* BaCaZnBi2 [Cmc21]: AK13 mean electron mass 0.32 electron masses
* La3MoO6 [R-3]: r²SCAN (remark: not the ground state) mean electron mass 1.76 electron masses
* CuInCl4 [I-4]: HSE (remark: doubtful: it relaxed to a cell whose proportions differ from the given one's by over 8%) mean electron mass 0.56 electron masses
* Ba4AsBrCl4 [Cm]: GGA-PBEsol (remark: doubtful) mean electron mass 0.49 electron masses
* VSn3O8 [Immm]: r²SCAN mean electron mass 2.94 electron masses
* Cu2ZnTiS4 [I-42m]: r²SCAN mean electron mass 1.14 electron masses
* Mg2SnZn2Te5 [Imm2]: GGA-PBEsol mean electron mass 0.61 electron masses
* RbAlC2O6 [R-3]: mBEEF mean electron mass 1.35 electron masses
* Rb2YScS4 [P2/m]: r²SCAN (remark: doubtful) mean electron mass 0.68 electron masses
* LaSH [P-6m2]: SCAN mean electron mass 0.41 electron masses
* SrInP [P3m1]: GGA-PBEsol mean electron mass 0.28 electron masses
* CdGaAsS [R3m]: LDA mean electron mass 0.04 electron masses
* AgCuAl2O4 [P-6m2]: PBEsol+D3(BJ) mean electron mass 0.69 electron masses
* PB3O6 [C2]: r²SCAN mean electron mass 1.50 electron masses
* ZnScAlSe3Te [P1]: WC mean electron mass 0.57 electron masses
* Zn4Mg2Se4TeS [Cm]: LDA mean electron mass 0.12 electron masses
* Ga4S4TeSe [Imm2]: HSE mean electron mass 0.44 electron masses
* Cd2Sn2S3Se [R3m]: optB88-vdW (remark: doubtful: the gap is so narrow that the bands may be inverted) mean electron mass 0.19 electron masses
* CdSnGeO2Br2 [Cm]: r²SCAN+rVV10 mean electron mass 0.50 electron masses
* Au4ZrS4 [I-42m]: HSE12s mean electron mass 0.21 electron masses
* Ga2Te4S [C2/m]: r²SCAN+D3(BJ) mean electron mass 0.35 electron masses
* SrSiNb2O8 [C2/m]: GGA-PBEsol mean electron mass 1.80 electron masses
* LiGaS2 [I-42d]: r²SCAN+rVV10 mean electron mass 0.36 electron masses
* Al4BSb5 [Imm2]: GGA-PBEsol (remark: doubtful) mean electron mass 0.16 electron masses
* MoInO4 [Cmmm]: r²SCAN+rVV10 (remark: doubtful) mean electron mass 1.38 electron masses
* Na2MnGeS4 [I-4]: GGA-PBEsol mean electron mass 1.82 electron masses
* YAuSe2 [R-3m]: LDA mean electron mass 0.27 electron masses
* PbN3Cl [P2_1/m]: GGA-PBEsol (remark: doubtful) mean electron mass 1.00 electron masses
* La2YScO6 [R3]: HISS (remark: doubtful) mean electron mass 0.70 electron masses
* K2ThPbSeS3 [Pm]: GGA-PBEsol mean electron mass 0.81 electron masses
* PbAg2Se2 [P-3m1]: revTPSS (remark: doubtful: the gap is so narrow that the bands may be inverted) mean electron mass 0.12 electron masses
* As4Se3SBr4 [Cm]: r²SCAN+D3(BJ) mean electron mass 0.47 electron masses